First-principles data

Calculations on a Si atom (bonded to 4 Si at 2.35 to 2.42 Å; 1.3 Å from the defect's centre; 0.5 Å into the Si from the interface) at an O vacancy (charge 0; 0.6 Å into the amorphous SiO2 from the interface) in a stack of SiO2 layer on the (110) surface of silicon with HSE06 ΔSCF (remark: atoms' shifts narrowly missed their lab check; one small model of the interface; the frozen core made Si's shifts 12% too large in test molecules) yield a Si 2p binding energy minus its mean over interior atoms of the silicon without the defect of 0.05 eV. With HSE06 ΔSCF, we obtain for a Si atom (bonded to 4 C at 1.84 to 1.92 Å; 1.8 Å from the defect's centre; 1.3 Å into the 4H-SiC from the interface at the C face (000-1) of 4H-SiC) at a C dangling bond (backed by three Si) (charge 0; spin moment 1 μB; 0.9 Å into the 4H-SiC from the interface at the C face (000-1) of 4H-SiC) in a stack of 4H-SiC with SiO2 films on its polar faces (model 2) (remark: atoms' shifts narrowly missed their lab check; one small model of the interface; the mean of any spin-split line; the frozen core made Si's shifts 12% too large in test molecules) an E_B(Si 2p) − ⟨E_B⟩(Si 2p inside defect-free 4H-SiC) of -0.02 eV.